First-principles data

crystal  case  functional  remark  result
aqueous cleavage of the Ga-O bond of Ga(OH)2(H2O)-OSi(OH)3 (a cluster model of a silicate of Ga) by water  hydrolytic cleavage in neat water with 3 additional explicit waters  ωB97M-V/SMD//B3LYP-D4  this method missed its lab check; the change with temperature is unreliable; rough, as its top isn't a saddle; the metal has fewer neighbors than in many solids, so may react far more easily than its film; the metal may hold too few waters; ωB97M-V's barriers on metals are below measured ones; forms with a further bridge, which can be much lower, were left out  largest free energy barrier at 80 °C measured from the reactants or any preceding minimum 32.7 kJ/mol; common logarithm of the transition-state theory (TST) rate per bond per second in pure water at 80 °C 8.0; largest free energy barrier at 160 °C measured from the reactants or any preceding minimum 42.4 kJ/mol; common logarithm of the transition-state theory (TST) rate per bond per second in pure water at 160 °C 7.8
Ge-Ge bond cleavage by F⁻ in the germanium cluster model Ge(GeH$_{3}$)$_{3}$-GeH$_{3}$ in water  direct mechanism with no adduct intermediate, 3 additional explicit waters, etchant concentration 1 mol/L  ωB97M-V/SMD//B3LYP-D4  this method missed its lab check; the change with temperature is unreliable; ωB97M-V's barriers for Ge and SiGe are far above those from measured etch rates  largest free energy barrier at 80 °C measured from the reactants or any preceding minimum 180.0 kJ/mol; decadic logarithm of the Eyring–Polanyi rate per bond in s⁻¹ at 80 °C with etchant at 1 mol dm⁻³ -13.8
the aqueous cleavage of the Si-N bond of Si(NH2)3-NHSiF3 (a cluster model of silicon nitride) by water (helped by H3PO4)  3 further explicit waters, etchant at 1 mol/L, associative path  ωB97M-V/SMD//B3LYP-D4  this method missed its lab check; the change with temperature is unreliable; probably overstates the barrier, as another protonated group would leave first; ωB97M-V's Si-N barriers are far below those from measured etch rates  activation free energy at 80 °C (largest rise from the reactants or any earlier minimum, on or off the pathway) 117.8 kJ/mol; decadic logarithm of the Eyring–Polanyi rate per bond in s⁻¹ at 80 °C with etchant at 1 mol dm⁻³ -4.6; activation free energy at 160 °C (largest rise from the reactants or any earlier minimum, on or off the pathway) 118.2 kJ/mol; decadic logarithm of the Eyring–Polanyi rate per bond in s⁻¹ at 160 °C with etchant at 1 mol dm⁻³ -1.3
the aqueous cleavage of the Si-Si bond of SiH2-SiH2 in the ring SiH2(SiH2)5 (a cluster model of amorphous silicon) by OH⁻  3 further explicit waters, etchant at 1 mol/L, associative path  ωB97M-V/SMD//B3LYP-D4  this method missed its lab check; the change with temperature is unreliable  largest free energy barrier at 80 °C measured from the reactants or any preceding minimum 63.0 kJ/mol; decadic logarithm of the Eyring–Polanyi rate per bond in s⁻¹ at 80 °C with etchant at 1 mol dm⁻³ 3.5
aqueous cleavage of the Si-H bond of SiH(SiH3)2-H (a cluster model of silicon) by acid hydrolysis with H3O⁺  direct mechanism with no adduct intermediate, 3 additional explicit waters, etchant concentration 1 mol/L  ωB97M-V/SMD//B3LYP-D4  this method missed its lab check; the change with temperature is unreliable; probably too high, as the hydronium must stay beside the bond  largest free energy barrier at 80 °C measured from the reactants or any preceding minimum 149.4 kJ/mol; decadic logarithm of the Eyring–Polanyi rate per bond in s⁻¹ at 80 °C with etchant at 1 mol dm⁻³ -9.2; largest free energy barrier at 160 °C measured from the reactants or any preceding minimum 164.4 kJ/mol; decadic logarithm of the Eyring–Polanyi rate per bond in s⁻¹ at 160 °C with etchant at 1 mol dm⁻³ -6.9
acid-mediated hydrolysis of the silicon–bromine bond by aqueous H$_{3}$O⁺ on a halogen-etched silicon surface modeled as a SiH(SiH$_{3}$)$_{2}$–Br cluster  extra explicit waters: 3, etchant: 1 M, mechanism: associative  ωB97M-V/SMD//B3LYP-D4  this method missed its lab check; the change with temperature is unreliable; probably too high, as the hydronium must stay beside the bond  largest free energy barrier at 80 °C measured from the reactants or any preceding minimum 69.1 kJ/mol; decadic logarithm of the Eyring–Polanyi rate per bond in s⁻¹ at 80 °C with etchant at 1 mol dm⁻³ 2.6; largest free energy barrier at 160 °C measured from the reactants or any preceding minimum 86.1 kJ/mol; decadic logarithm of the Eyring–Polanyi rate per bond in s⁻¹ at 160 °C with etchant at 1 mol dm⁻³ 2.6
the aqueous cleavage of the Si-O bond of Si(OH)2F-OSi(OH)3 (a cluster model of SiO2) by HF  3 further explicit waters, etchant at 1 mol/L, associative path  ωB97M-V/SMD//B3LYP-D4  this method missed its lab check; the change with temperature is unreliable  largest free energy barrier at 80 °C measured from the reactants or any preceding minimum 49.3 kJ/mol; decadic logarithm of the Eyring–Polanyi rate per bond in s⁻¹ at 80 °C with etchant at 1 mol dm⁻³ 5.6
aqueous oxidation of the Si-C bond of Si(OH)3-CH3 (a cluster model of a low-k organosilicate) by peracetic acid  stepwise oxidation mechanism, 3 additional explicit waters, etchant concentration 1 mol/L  ωB97M-V/SMD//B3LYP-D4  this method missed its lab check; the change with temperature is unreliable; probably too high, as this functional overestimates saddles with a long O-O bond  largest free energy barrier at 80 °C measured from the reactants or any preceding minimum 172.6 kJ/mol; decadic logarithm of the Eyring–Polanyi rate per bond in s⁻¹ at 80 °C with etchant at 1 mol dm⁻³ -12.7
the aqueous cleavage of the Al-O bond of Al(OH)F(H2O)-OAl(OH)2(H2O) (a cluster model of Al2O3) by H2O2 (keeping its O-O bond)  3 further explicit waters, etchant at 1 mol/L, a path on which the metal first binds the new group  ωB97M-V/SMD//B3LYP-D4  this method missed its lab check; the change with temperature is unreliable; the metal has fewer neighbors than in many solids, so may react far more easily than its film; the metal may hold too few waters; ωB97M-V's barriers on metals are below measured ones; forms with a further bridge, which can be much lower, were left out  largest free energy barrier at 80 °C measured from the reactants or any preceding minimum 46.8 kJ/mol; decadic logarithm of the Eyring–Polanyi rate per bond in s⁻¹ at 80 °C with etchant at 1 mol dm⁻³ 5.9
Si-N cleavage reaction in silicon nitride wet etching by aqueous HF2⁻ (model cluster Si(NH2)3-NHSi(OH)3)  with 3 extra explicit water molecules and 1 M etchant, via an associative route  ωB97M-V/SMD//B3LYP-D4  this method missed its lab check; the change with temperature is unreliable; probably overstates the barrier, as another protonated group would leave first; ωB97M-V's Si-N barriers are far below those from measured etch rates  largest free energy barrier at 80 °C measured from the reactants or any preceding minimum 50.0 kJ/mol; decadic logarithm of the Eyring–Polanyi rate per bond in s⁻¹ at 80 °C with etchant at 1 mol dm⁻³ 5.5
attack by water, facilitated by aqueous H$_{2}$PO$_{4}$⁻, that cleaves the Si–N linkage of a Si(OH)$_{3}$-NHSiH$_{3}$ cluster representing silicon nitride  extra explicit waters: 3, etchant: 1 M, mechanism: associative  ωB97M-V/SMD//B3LYP-D4  this method missed its lab check; the change with temperature is unreliable; ωB97M-V's Si-N barriers are far below those from measured etch rates  largest free energy barrier at 80 °C measured from the reactants or any preceding minimum 66.4 kJ/mol; decadic logarithm of the Eyring–Polanyi rate per bond in s⁻¹ at 80 °C with etchant at 1 mol dm⁻³ 3.0; largest free energy barrier at 160 °C measured from the reactants or any preceding minimum 82.8 kJ/mol; decadic logarithm of the Eyring–Polanyi rate per bond in s⁻¹ at 160 °C with etchant at 1 mol dm⁻³ 3.0
aqueous cleavage of the Si-H bond of Si(SiH3)(PH2)(OH)-H (a cluster model of silicon with phosphorus) by HF2⁻  extra explicit waters: 3, etchant: 1 M, mechanism: associative  ωB97M-V/SMD//B3LYP-D4  this method missed its lab check; the change with temperature is unreliable  largest free energy barrier at 80 °C measured from the reactants or any preceding minimum 67.1 kJ/mol; decadic logarithm of the Eyring–Polanyi rate per bond in s⁻¹ at 80 °C with etchant at 1 mol dm⁻³ 2.9
aqueous cleavage of the Si-O bond of Si(CH3)(OH)2-OSiH3 (a cluster model of a low-k organosilicate) by HO2⁻ (keeping its O-O bond)  extra explicit waters: 3, etchant: 1 M, mechanism: associative  ωB97M-V/SMD//B3LYP-D4  this method missed its lab check; the change with temperature is unreliable  largest free energy barrier at 80 °C measured from the reactants or any preceding minimum 61.6 kJ/mol; decadic logarithm of the Eyring–Polanyi rate per bond in s⁻¹ at 80 °C with etchant at 1 mol dm⁻³ 3.8
the aqueous cleavage of the Si-N bond of Si(OSiH3)2(OH)-NHSiH3 (a cluster model of silicon oxynitride) by HF  3 further explicit waters, etchant at 1 mol/L, associative path  ωB97M-V/SMD//B3LYP-D4  this method missed its lab check; the change with temperature is unreliable; ωB97M-V's Si-N barriers are far below those from measured etch rates  largest free energy barrier at 80 °C measured from the reactants or any preceding minimum 65.3 kJ/mol; decadic logarithm of the Eyring–Polanyi rate per bond in s⁻¹ at 80 °C with etchant at 1 mol dm⁻³ 3.2
rupture of the In–O linkage in [In(OH)$_{3}$-OSi(OH)$_{3}$]⁻, a cluster model of indium silicate, on reaction with OH⁻ under aqueous conditions  1 M etchant, +3 explicit H2O, hydrolytic cleavage  ωB97M-V/SMD//B3LYP-D4  this method missed its lab check; the change with temperature is unreliable; continuum solvation is poor at so high a charge; the metal has fewer neighbors than in many solids, so may react far more easily than its film; the metal may hold too few waters; ωB97M-V's barriers on metals are below measured ones; forms with a further bridge, which can be much lower, were left out  largest free energy barrier at 80 °C measured from the reactants or any preceding minimum 34.7 kJ/mol; decadic logarithm of the Eyring–Polanyi rate per bond in s⁻¹ at 80 °C with etchant at 1 mol dm⁻³ 7.7
cleavage of the Si-Si bond in the Si model cluster Si(SiH$_{3}$)$_{2}$(OH)-SiH$_{3}$ by HO$_{2}$⁻ in aqueous solution with retention of the anion's O-O bond  extra explicit waters: 3, etchant: 1 M, mechanism: associative  ωB97M-V/SMD//B3LYP-D4  this method missed its lab check; the change with temperature is unreliable  largest free energy barrier at 80 °C measured from the reactants or any preceding minimum 46.1 kJ/mol; decadic logarithm of the Eyring–Polanyi rate per bond in s⁻¹ at 80 °C with etchant at 1 mol dm⁻³ 6.0
breaking of the silicon-silicon bond in SiH$_{2}$(SiH$_{3}$)-SiH$_{3}$ (a molecular model of silicon) by H$_{3}$PO$_{4}$ under aqueous conditions  direct mechanism with no adduct intermediate, 3 additional explicit waters, etchant concentration 1 mol/L  ωB97M-V/SMD//B3LYP-D4  this method missed its lab check; the change with temperature is unreliable  largest free energy barrier at 80 °C measured from the reactants or any preceding minimum 144.1 kJ/mol; decadic logarithm of the Eyring–Polanyi rate per bond in s⁻¹ at 80 °C with etchant at 1 mol dm⁻³ -8.4; largest free energy barrier at 160 °C measured from the reactants or any preceding minimum 159.5 kJ/mol; decadic logarithm of the Eyring–Polanyi rate per bond in s⁻¹ at 160 °C with etchant at 1 mol dm⁻³ -6.3
aqueous cleavage of the Zn-O bond of Zn(OH)(H2O)2-OIn(OH)2(H2O) (a cluster model of an oxide of In, Ga, Zn or Sn, such as IGZO or ITO) by H2O2 (keeping its O-O bond)  extra explicit waters: 3, etchant: 1 M, path: new group binds to the metal first  ωB97M-V/SMD//B3LYP-D4  this method missed its lab check; the change with temperature is unreliable; the metal has fewer neighbors than in many solids, so may react far more easily than its film; the metal may hold too few waters; ωB97M-V's barriers on metals are below measured ones; forms with a further bridge, which can be much lower, were left out  largest free energy barrier at 80 °C measured from the reactants or any preceding minimum 38.2 kJ/mol; decadic logarithm of the Eyring–Polanyi rate per bond in s⁻¹ at 80 °C with etchant at 1 mol dm⁻³ 7.2
aqueous cleavage of the Si-O bond of Si(OH)3-OSiH3 (a cluster model of SiO2) by water (helped by NH4⁺)  extra explicit waters: 3, etchant: 1 M, mechanism: associative  ωB97M-V/SMD//B3LYP-D4  this method missed its lab check; the change with temperature is unreliable  largest free energy barrier at 80 °C measured from the reactants or any preceding minimum 99.4 kJ/mol; decadic logarithm of the Eyring–Polanyi rate per bond in s⁻¹ at 80 °C with etchant at 1 mol dm⁻³ -1.8
the aqueous cleavage of the Si-N bond of SiF3-NH2 (a cluster model of silicon nitride) by water  3 further explicit waters, in pure water, associative path  ωB97M-V/SMD//B3LYP-D4  this method missed its lab check; the change with temperature is unreliable; ωB97M-V's Si-N barriers are far below those from measured etch rates  activation free energy at 80 °C (largest rise from the reactants or any earlier minimum, on or off the pathway) 34.4 kJ/mol; common logarithm of the transition-state theory (TST) rate per bond per second in pure water at 80 °C 7.8; activation free energy at 160 °C (largest rise from the reactants or any earlier minimum, on or off the pathway) 41.3 kJ/mol; common logarithm of the transition-state theory (TST) rate per bond per second in pure water at 160 °C 8.0
the aqueous cleavage of the Si-Si bond of SiH2(OH)-Si(SiH3)(GeH3)2 (a cluster model of SiGe) by water  3 further explicit waters, in pure water, direct path with no adduct  ωB97M-V/SMD//B3LYP-D4  this method missed its lab check; the change with temperature is unreliable  largest free energy barrier at 80 °C measured from the reactants or any preceding minimum 93.5 kJ/mol; common logarithm of the transition-state theory (TST) rate per bond per second in pure water at 80 °C -1.0; largest free energy barrier at 160 °C measured from the reactants or any preceding minimum 108.5 kJ/mol; common logarithm of the transition-state theory (TST) rate per bond per second in pure water at 160 °C -0.1
aqueous cleavage of the Sn-O bond of Sn(OH)3-OIn(OH)2(H2O) (a cluster model of an oxide of In, Ga, Zn or Sn, such as IGZO or ITO) by HF2⁻  extra explicit waters: 3, etchant: 1 M, path: new group binds to the metal first  ωB97M-V/SMD//B3LYP-D4  this method missed its lab check; the change with temperature is unreliable; the metal has fewer neighbors than in many solids, so may react far more easily than its film; the metal may hold too few waters; ωB97M-V's barriers on metals are below measured ones; forms with a further bridge, which can be much lower, were left out  largest free energy barrier at 80 °C measured from the reactants or any preceding minimum 54.7 kJ/mol; decadic logarithm of the Eyring–Polanyi rate per bond in s⁻¹ at 80 °C with etchant at 1 mol dm⁻³ 4.8
attack by water, facilitated by aqueous H$_{2}$PO$_{4}$⁻, that cleaves the Si–N linkage of a Si(NH$_{2}$)$_{3}$-NHSiH$_{3}$ cluster representing silicon nitride  extra explicit waters: 3, etchant: 1 M, mechanism: associative  ωB97M-V/SMD//B3LYP-D4  this method missed its lab check; the change with temperature is unreliable; another path, with a much lower barrier, may be taken instead; ωB97M-V's Si-N barriers are far below those from measured etch rates  largest free energy barrier at 80 °C measured from the reactants or any preceding minimum 46.0 kJ/mol; decadic logarithm of the Eyring–Polanyi rate per bond in s⁻¹ at 80 °C with etchant at 1 mol dm⁻³ 6.1; largest free energy barrier at 160 °C measured from the reactants or any preceding minimum 61.1 kJ/mol; decadic logarithm of the Eyring–Polanyi rate per bond in s⁻¹ at 160 °C with etchant at 1 mol dm⁻³ 5.6
aqueous cleavage of the Si-H bond of SiH-H on an edge of a ten-atom cage cut from silicon and capped with H, as on a (100) face (a cluster model of silicon) by F⁻  extra explicit waters: 3, etchant: 1 M, mechanism: associative  ωB97M-V/SMD//B3LYP-D4  this method missed its lab check; the change with temperature is unreliable  largest free energy barrier at 80 °C measured from the reactants or any preceding minimum 129.4 kJ/mol; decadic logarithm of the Eyring–Polanyi rate per bond in s⁻¹ at 80 °C with etchant at 1 mol dm⁻³ -6.3